Computed values

formula	system	theory	remark	result
Ru(0001)-p(2×2)-O (θ = 1/4, hcp sites)	O atom (bonded to C, and to Ru of the surface) of intact adsorbed benzaldehyde, coverage 0.99 per nm²	RPBE ΔSCF on r2SCAN+rVV10 geometries	not checked against measurements; a bond of the surface opens	core-level O 1s binding-energy shift (relative to O bonded to C in gaseous benzaldehyde, after adding the adsorbate-free surface's work function) -1.92 eV
reaction Rh(Me-amd)(CO)2(g) + NH3(g) → Rh(s) + 3 HCN(g) + 2 CO(g) + 5/2 H2(g) + CH4(g)	Me-amd: N,N'-dimethylacetamidinate	ωB97M-V with measured sublimation enthalpies	this method missed its lab check	ΔH_rxn(298 K) 3.74 eV
an O vacancy near the interface of amorphous Al2O3 on amorphous InGaZn4O7	3.0 Å into the amorphous Al2O3 from interface 1, at a site bonded to 3 Al	DFT-HSE06	one site in one model	total spin magnetization in charge state 0 0.00 μ_B; shortest Al-Al distance across the vacancy in charge state 0 2.67 Å
clean molybdenum (110) surface	reaction Mo(PhEt)2 → C16H19Mo* + H* (by C-H scission; Mo(PhEt)2 = bis(ethylbenzene)molybdenum) at a full inhibitor layer of trimethoxy(propyl)silane (bound by Si(nPr)(OMe)3 → SiC5H13O2* + CH2O* + ½ H2; 2.0 per nm²), less one molecule per cell,, 1.54 nm² cell, gas at 10 Pa	transition-state theory on r2SCAN+rVV10	not checked against measurements; from a constrained structure, not a true saddle; with estimated vibrations	log10 of the rate constant of the reverse reaction in s⁻¹ at 250 °C 2.4; log10 of the reactive uptake coefficient at 250 °C 0.0
gas-phase dissociative ionization e⁻ + SeMe(SiH3) → Se(SiH3)⁺ + CH3 + 2 e⁻	-	CCSD(T)//ωB97X-D3(BJ)	not checked against measurements	0 K thermochemical limit for the reaction 11.72 eV
underdense amorphous InGaZnO₄ of density 5.53 g/cm³	In atom (with a share of the trapped electrons; neighbours O at 2.18, 2.18, 2.22, 2.28 and 2.46 Å; nearest metal Zn at 2.89 Å; 3.85 Å from the defect) at interstitial H (charge -1; as a hydroxyl; nearest metals Ga at 2.3 Å, Zn at 2.4 Å, Zn at 2.7 Å, Ga at 2.8 Å and In at 2.9 Å)	LAK on r2SCAN geometries	such values missed their lab check, which had only other elements; a learned potential made the glass; metals trap two of the electrons, and in HSE06 such forms are almost never as stable as charge +1	¹¹⁵In quadrupole coupling C_Q (eQV_zz/h) 205 MHz; electric field gradient asymmetry parameter 0.25
amorphous In-Ga-Zn-O (In:Ga:Zn = 4:1:1)	O atom (bonded to 1 In and 2 Ga at 1.89 to 2.06 Å), defect-free, quenched sample 2	r2SCAN with semicore states	such values missed their lab check; a learned potential made the glass; the sign means little, as η is near 1	oxygen-17 quadrupolar coupling C_Q -4.60 MHz
hydrogen interstitial near the interface between monoclinic HfO₂(001) and amorphous SiO₂	3.2 Å into the amorphous SiO2 from interface 2, bonded to 1 O at charge +1, bonded to 1 Si at charge -1	DFT-HSE06	one site in one model; shallow levels aren't counted; its depth differs with its charge	stable charge q for E_F at the VBM of monoclinic HfO₂ 1 e; charge state of lowest formation energy, Fermi level at the CBM of monoclinic HfO₂ -1 e